DFT results

Q: What does r²SCAN give for LiSrB9O15 [R3c]?
A: The bulk modulus divided by modulus of rigidity is 2.02, the longitudinal sound velocity vL is 5.34 km s⁻¹, the shear-wave speed cs is 2.91 km s⁻¹, the average sound speed v_avg is 3.25 km s⁻¹, the Debye characteristic temperature is 435 K and the theoretical minimum κL is 1.3 W m-1 K-1.

Task: estimate the r²SCAN result for monoclinic CuZnAs₂O₇ [P2₁/c, #14].
Answer: electron effective mass 9.90 m₀

Q: What does r²SCAN give for orthorhombic Y₂RhIrSi₄ [Amm2, #38]?
A: The optical absorption per unit volume of a small spherical particle in water between 400 and 700 nm is 21 μm²/μm³ and the optical absorption per unit volume of a small spherical particle in water between 700 and 1350 nm is 6.9 μm²/μm³.

Task: estimate the r²SCAN+rVV10 result for monoclinic RuH₂Cl₆ [C2/c, #15].
Answer: μ_0M_s 0.12 T